First-principles data

Task: estimate the r2SCAN result for tetragonal Be2 Ir2 Y1 (space group I4/mmm, tetragonal).
Answer: energy of formation -0.62 eV per atom

Task: estimate the r2SCAN+rVV10 result for rhombohedral Cs1 Sb1 Se2 (space group R-3m, rhombohedral).
Answer: density 5.32 g/cm³, energy above competing phases 68 meV/atom and cohesive energy 3.02 eV/atom
Measurements on Cs1 Sb1 Se2 (P21/c) find a density of 4.92 g/cm³ (direct density measurement).

Task: estimate the r2SCAN result for CrNbN2 (space group P63/mmc).
Answer: energy of formation -1.05 eV per atom

Q: What does PBE0 give for Li3CrF6 (space group Pna21)?
A: The energy of formation is -3.10 eV per atom.

Task: estimate the PBEsol result for KNaSn2O3 (space group P1).
Answer: volume 19.9 Å³ per atom

Task: estimate the r2SCAN result for LiV2ReO9 (space group P4/n).
Answer: energy above competing phases 39 meV/atom

Task: estimate the r2SCAN result for tetragonal Ca1 H2 Rh1 (space group P4/mmm, tetragonal).
Answer: net moment 0.00 μB per atom

Task: estimate the r2SCAN result for monoclinic Ba2Si3O8 (dibarium trisilicate) (space group P2_1/c, monoclinic).
Answer: energy of formation -3.20 eV per atom
As measured, Ba2Si3O8 (P21/c) has a formation enthalpy of -965.4 kcal/mol (298 K).